DFT results

MACE-MPA-0 (machine-learned potential) predicts that Ba3CdO4 [Pm-3m] has a K_0 of 68 GPa.

DFT-PBEsol predicts that trigonal C3NbTa2 [P-3m1, no. 164] has a K_0 of 337 GPa.

DFT-PBEsol gives WRuO4 [P-421m] a K_0 of 290 GPa.

PET-OMat-S (machine-learned potential) gives GaAlNP [P3m1] a K_0 of 105 GPa.

SevenNet-l3i5+D3(BJ) (machine-learned potential) predicts that rhombohedral ordered Cs1.5Rb0.5O [R-3m, no. 166] has a K_0 of 14 GPa.

DFT-PBE predicts that rhombohedral CsH6KO6Sn [R3, no. 146] has a K_0 of 26 GPa.

PET-MAD-S 1.6 (machine-learned potential) gives cubic ordered LaMg0.25Zn0.75 [Im-3m, no. 229] a K_0 of 39 GPa.

DFT (r2SCAN) predicts that cubic BaO6SrTi2 [Fm-3m, no. 225] has a K_0 of 185 GPa.

Measurements on CSi (F-43m) find a bulk modulus of 220 GPa (β). MEAM (force field) gives 3C-CSi a K_0 of 230 GPa.

DFT-PBE predicts that Li8SiGeO8 [Amm2] has a K_0 of 87 GPa.

Measurements on La (Fm-3m) find a bulk modulus of 24.8 GPa (fcc). MACE-MPA-0 (machine-learned potential) predicts that fcc La [Fm-3m, no. 225] has a K_0 of 23 GPa.

PET-OMat-S (machine-learned potential) predicts that monoclinic NiPdPt4Si3 [Pm, no. 6] has a K_0 of 185 GPa.

Stillinger-Weber (force field) predicts that trigonal Cd6SSe5 [P31m, no. 157] has a K_0 of 55 GPa.

GFN1-xTB (tight binding) predicts that tetragonal B2NP [P-4m2, no. 115] has a K_0 of 235 GPa.

PET-OMat-S (machine-learned potential) gives orthorhombic Al2AsIn5P6 [Imm2, no. 44] a K_0 of 62 GPa.

PET-OMAD-S (machine-learned potential) gives triclinic HfN8Si3Zr2 [P1, no. 1] a K_0 of 150 GPa.

PET-OMat-S (machine-learned potential) gives Sc6B2TlSn [Fm-3m] a K_0 of 84 GPa.

MACE-MPA-0 (machine-learned potential) gives orthorhombic GePdPtSi [Pmn21, no. 31] a K_0 of 143 GPa.

PET-OMat-S (machine-learned potential) gives orthorhombic MoTa3W4 [Pmm2, no. 25] a K_0 of 240 GPa.

PET-OMat-S+D3(BJ) (machine-learned potential) predicts that Sn3S2Se4 [Cm] has a K_0 of 35 GPa.

DFT-PBEsol predicts that FeCoTi2 [Fm-3m] has a K_0 of 194 GPa.

PET-OMat-S (machine-learned potential) predicts that rhombohedral AlGaIn3Sb5 [R3m, no. 160] has a K_0 of 39 GPa.

PET-OMat-S (machine-learned potential) predicts that triclinic AlGa3N6Y2 [P1, no. 1] has a K_0 of 149 GPa.

MACE-MPA-0 (machine-learned potential) predicts that rhombohedral AlGa3In4O12 [R3, no. 146] has a K_0 of 165 GPa.

MACE-MPA-0 (machine-learned potential) predicts that Cs2Pd2PtSe4 [Fmmm] has a K_0 of 19 GPa.

PET-OMAD-S (machine-learned potential) gives tetragonal C5Nb4 [I4/m, no. 87] a K_0 of 234 GPa.

MACE-MPA-0 (machine-learned potential) gives monoclinic CdMgO3Zn [Cm, no. 8] a K_0 of 102 GPa.

DFT (r2SCAN) gives Cu3AgO2 [R-3m] a K_0 of 84 GPa.

rigid-ion Morse (force field) gives monoclinic Ge2MgO6Zn [Cm, no. 8] a K_0 of 124 GPa.

DFT-PBEsol predicts that orthorhombic GeO8SiSn2 [Immm, no. 71] has a K_0 of 228 GPa.

DFT-PBEsol predicts that cubic ordered CuBr0.25Cl0.75 [P-43m, no. 215] has a K_0 of 61 GPa.

r2SCAN+D3(BJ) predicts that cubic ordered Na1.75Li0.25Se [P-43m, no. 215] has a K_0 of 29 GPa.